Calculated properties

[HSE06 hybrid DFT] gallium nitride, Ge_i center, in the lowest form on its migration path (remark: a rival form or path lies close; not checked against measurements): lowest of the three principal elastic dipole components, charge +2, Fermi level pinned to the VBM (positive = lattice dilation) = 17.1 eV, P_2 (principal elastic dipole components ordered P_1 ≤ P_2 ≤ P_3, positive = expansive), q = +2, E_F = E_VBM = 23.6 eV, largest principal value of the elastic dipole tensor in charge state +2 with the Fermi level at the VBM (positive for lattice expansion) = 35.7 eV
[r2SCAN + SOC] zirconium silicon telluride [P4/nmm, no. 129], r2SCAN structure (remark: without dispersion, so weakly bound layers or chains may lie too far apart): specific Sharvin conductance, (001) plane = 0.0732 ×10¹⁵ S/m², specific Sharvin conductance, (100) plane = 0.318 ×10¹⁵ S/m², specific Sharvin conductance, (110) plane = 0.302 ×10¹⁵ S/m², specific Sharvin conductance, (101) plane = 0.302 ×10¹⁵ S/m², specific Sharvin conductance, (111) plane = 0.293 ×10¹⁵ S/m²
[RPBE on r2SCAN geometries] ruthenium interstitial in amorphous Ti42Si8N50, relaxed from the largest voids, mean over sites (remark: not checked against measurements; a learned potential made the glass): formation energy in the Ru-rich limit (bulk Ru reference) = 0.92 eV
[r2SCAN+rVV10//rev-vdW-DF2] SiClF/C54-TiSi2(111) (Si-terminated, Si precoverage 17.6 nm⁻²), 1.36 nm² cell (remark: the same calculation in rev-vdW-DF2 missed its lab check on clean surfaces; the surface itself rearranges; the layer rearranges into a lower form than its reference; the layer has a lower arrangement that the search missed; the search may have missed a lower arrangement of the layer): formation energy relative to HF(g), SiH4(g), HCl(g) and H2(g) = -3.36 eV, change in E_ads with respect to the pristine surface (positive = less strongly bound) = -0.87 eV
[r2SCAN meta-GGA] β-silicon nitride, V_N-Ge_Si associate, on the N site with 3 Si neighbours at a mean 1.74 Å, net spin 1 μB at charge -2 and 0 μB at charge -3, in a metastable form at charge -3: ΔQ (-2/-3) = 2.57 amu^½ Å, maximum atomic displacement between charge states -2 and -3 = 0.24 Å
[HSE06 on r2SCAN+rVV10 geometries] polar Pca2₁ phase of Hf0.5Zr0.5O2 with 6.25 cat.% Gd and 6.25 cat.% Ta, stress-free, one quasi-random Hf14Zr14Gd2Ta2O64 cell, uniform polarization reversal with the polar and spacer layers swapping roles (remark: another path to the same state is lower; 4f levels left out): computed energy gap (at the transition state) = 5.8 eV
[DFT (PBEsol)] tantalum trialuminide [I4/mmm, no. 139], Al_i center, D022 structure (remark: the same calculation in r2SCAN missed its lab check on diffusion in compounds): migration barrier in the basal plane = 1.09 eV, activation energy for diffusion in the basal plane (formation + migration), stoichiometric crystal at 300 °C = 5.18 eV, E_m along c = 1.68 eV, E_a of diffusion along [001], formation energy included, stoichiometric material at 300 °C = 5.76 eV
[HSE06 hybrid DFT] inverse spinel zinc orthostannate [P4_122, no. 91], Br_O center, on the 8d site with 3 Zn + 1 Sn neighbours at a mean 2.04 Å: minimum Br–Zn interatomic distance in charge state +1 = 2.47 Å, magnitude of the Br displacement from its lattice site for defect charge +1 = 0.41 Å
[r2SCAN-D4//ωB97X-D3(BJ)] the gas-phase dissociative ionization e⁻ + InHBr2 → InBr2⁺ + H + 2 e⁻ (remark: not checked against measurements): thermochemical threshold at 0 K = 10.58 eV
[a mean-field microkinetic model on RPBE//rev-vdW-DF2 (worse than guessing on published processes)] thermal ALD of Ir on Ir(111) from Ir(EtCp)(CO)2, then CH3OH, doses: 10 Pa for 2 s then 100 Pa for 10 s, with 5 s purges (remark: this model missed its lab check; the precursor already loosens a ligand as it lands; the model has no sink for the precursor's carbon, so any that stays limits growth; no growth of Ir, with solid C favoured; that may be false, as this functional puts deposition too far uphill): net Ir deposition per ALD cycle at 100 °C = 0.00 atoms/nm², net Ir deposition per ALD cycle at 200 °C = 0.00 atoms/nm²
[PBE0-D3(BJ)] gas-phase reaction SeF2 + H2O → SeF(OH) + HF: magnitude of the imaginary frequency at the transition state = 532 cm^-1, r‡(O···H), breaking = 1.306 Å, r‡(Se···F), breaking = 2.164 Å, forming F-H bond length in the transition state = 1.058 Å, forming Se-O bond length in the transition state = 1.994 Å
[r2SCAN with a full core hole] amorphous In-Ga-Zn oxide (In:Ga:Zn = 2:2:1), mean spectrum of 8 random O atoms, defect-free, quenched sample 1, 1 eV broadening, energy scale calibrated to ZnO's measured peak (remark: such values missed their lab check; a learned potential made the glass): O K-edge onset energy (σ = 0.25 Mb) = 531.98 eV, E_centroid (O K-edge XAS, 528–548 eV) = 538.35 eV, O K-edge XAS peak position (1st of 2 peaks) = 533.9 eV, E_peak (O K-edge XAS, 2nd of 2 peaks) = 536.8 eV